Calculated properties

A C atom (bonded to 3 Si at 1.78 to 1.81 Å; 2.0 Å from the defect's centre; 5.4 Å into the 4H-SiC from the interface) at a Si vacancy (charge -2; spin moment 2 μB; 3.8 Å into the 4H-SiC from the interface) in a stack of SiO2 on 4H-SiC(11-20) was studied in hybrid DFT (HSE06) (remark: one small model of the interface), where its carbon partial atomic charge (IAO scheme, ground state) equals -1.12 e.